(0001)-oriented IrAl3 surface (#194), slab thickness = 7.7 Å / DFT-LDA / WF 3.74 eV
ZrCu6Ga6 (#12), neutral Cu vacancy (VCu) (site 1 of 2), 26 atoms per supercell / BEEF-vdW / electronic DOS in a window of about ±0.4 eV centered on the Fermi energy 0.292 states/eV per atom
CoNiB2 (#26) / HSE / calculated band-gap energy 0.00 eV
Y4CuAg3Se8 (#156) / HSE / alloy formation enthalpy from the P3m1 parent compounds YCuSe2 and YAgSe2 6.508 meV per atom
SrV3O7 (Pmmn), Cl substituting for O (2-fold site), 1 in 28 / r²SCAN / ΔE_sub 2.26 eV
(010)-oriented HgGa2Se2 surface (#12), slab thickness = 5.6 Å / GW (G₀W₀@r²SCAN) / calculated band-gap energy 2.50 eV
MgZnPbMnO6 (#146) / PBEsol+DMFT / maximum PM-phase persistent d-shell moment 2.954 μ_B / largest instantaneous d-shell magnetic moment 3.162 μ_B
(110)-oriented NiCu2Zn3 surface (#123), slab thickness = 5.6 Å / DFT-LDA (remark: doubtful) / electronic DOS in a window of about ±0.2 eV centered on the Fermi energy 0.390 states/eV per atom
(11-20)-oriented B2PSb surface (#160), slab thickness = 6.9 Å / vdW-DF-cx / ionisation energy 5.07 eV
Ti2WAl (P4/mmm), (110) surface, 4.6 Å film / PET-MAD-S 1.6 (machine-learned potential) / γ_surf 2.33 J/m2
15R-silicon carbide (#160), Re incorporated on the Si sublattice (ReSi) (site 4 of 5), 1/35 substitution / r²SCAN / ΔE_sub 5.00 eV
(100)-oriented Ti6IrCo surface (#139), slab thickness = 8.5 Å / GGA-PBEsol / WF 4.03 eV
NbTi2SiC4 (#156), Ge incorporated on the C sublattice (GeC) (next to 3 Si and 1 Ti), 1/16 substitution / GGA-PBEsol / electronic DOS in a window of about ±0.4 eV centered on the Fermi energy 0.341 states/eV per atom
(010)-oriented In2AlAs3 surface (#44), slab thickness = 6.3 Å / DFT-LDA / calculated band-gap energy 0.47 eV
TiRuIrAl (#216) / HSE12s / calculated direct gap E_g,dir 1.097 eV
pseudobrookite magnesium dititanate, Co incorporated on the Ti sublattice (CoTi), 1/12 substitution / r²SCAN+rVV10 (remark: doubtful: it includes the strain energy of another functional's geometry) / ΔE_sub 8.21 eV
CoNiP (#129) / PBEsol+DMFT / maximum PM-phase persistent d-shell moment 0.081 μ_B / largest instantaneous d-shell magnetic moment 1.383 μ_B / quasi-particle mass in units of the bare band mass 1.310
Sb6STe8 (#8) / PET-OMAD-S+D3(BJ) (machine-learned potential) / ΔH_f -0.14 eV per atom
FeSeO4 (iron(II) selenate) (#31) / r²SCAN (remark: not the ground state) / cell parameter a 6.057 Å / unit cell dimension b 4.944 Å / length of lattice vector c 4.803 Å
In2Al2N3P (P3m1), (11-20) surface, 5.1 Å film / r²SCAN / ionisation energy 5.22 eV
Sr2CaLaIr (#123), Au incorporated on the Ir sublattice (AuIr), 1/6 substitution / r²SCAN+rVV10 / electronic DOS in a window of about ±0.4 eV centered on the Fermi energy 0.807 states/eV per atom
Cs2CdGeS2O2 (#5) / MACE-MPA-0 (machine-learned potential) / ΔH_f -1.19 eV per atom
Li3As (P63/mmc), (0001) surface, 3.9 Å film / r²SCAN / CBM depth below vacuum 1.64 eV
LiO2Cl (#138), sheet, 1L / HSE06+D3 / mean NN distance 1.651 Å / separation of the outermost nuclei along the surface normal 3.865 Å / cell parameter a 4.559 Å